O vacancy near the interface of SiO2 on polar 4H-SiC surfaces, 5.6 Å into the amorphous SiO2 from interface 2, the C face, (000-1), of 4H-SiC against SiO2, total charge 0, reaction: Si-Si + a free H atom → Si• + H-Si, or a bridge of H by HSE06 (remark: one path at one site in one model; not checked against measurements) => forward barrier height 0.16 eV, reverse reaction barrier 1.21 eV, energy difference between final and initial states, E_f − E_i -1.05 eV
threefold-coordinated Ga atom with one dangling bond and three As neighbours, near the interface between Al2O3 and In0.5Ga0.5As(110), 1.2 Å into the In0.5Ga0.5As from interface 1, the upper (110) face of In0.5Ga0.5As against Al2O3, total charge 0, reaction: Ga• + NH3 → Ga-NH2 + H by RPBE (remark: one path at one site in one model; the released atom ends up bonded, not free; not checked against measurements) => forward barrier height 1.02 eV
a regular Si-O bond near the interface of SiO2 on Si0.75Ge0.25(001) strained to Si, 0.6 Å into the Si0.75Ge0.25 from interface 1, total charge 0, reaction: Si-O + HF → Si-F + H-O by HSE06 (remark: one path at one site in one model; not checked against measurements) => forward barrier height 1.02 eV, reverse reaction barrier 0.41 eV, energy difference between final and initial states, E_f − E_i 0.61 eV
an O vacancy near the interface of SiO2 on Si0.5Ge0.5(001) strained to Si, 0.9 Å into the Si0.5Ge0.5 from interface 1, total charge 0, reaction: among the atoms of Si-Si + NH3, a step that breaks N-H and forms Si-H by r2SCAN+rVV10 (remark: one path at one site in one model; a more direct path may be much lower; not checked against measurements) => forward barrier height 0.43 eV, reverse reaction barrier 0.85 eV
a Ge dangling bond (backed by three Ge) near the interface of GeO2 on Ge(001), 1.5 Å into the Ge from interface 2, total charge 0, reaction: Ge• + NH3 → Ge-NH2 + H by LC-ωPBE (remark: one path at one site in one model; the bonds that change differ from those named; the released atom ends up bonded, not free; not checked against measurements) => forward barrier height 0.88 eV